H2S adsorbed on GaN(0001), with H on three in four of the top Ga atoms, molecularly adsorbed at 0.95 per nm² by r2SCAN+rVV10 (remark: the slab has an unscreened polarization field) => shortest S_ads–Ga_surf bond distance 2.46 angstrom, largest S-H bond length change, adsorbed minus free molecule 0.018 angstrom